We ran DD-PBE0 on HSE06 geometries on the germanium-germanium pair (GeZr–GeZr) in monoclinic ZrO2 [P2_1/c] (charge +1, spin 1/2, about Ci symmetry, nucleus: Zr with 7 O at 2.01 to 2.31 Å, 2.26 Å from the atom with the most spin, mean of 2 alike) and found that its ⁹¹Zr nuclear quadrupole coupling constant (NQCC) is -35.2 MHz and its integrated spin magnetization in the atom's Voronoi volume is -0.002 electrons.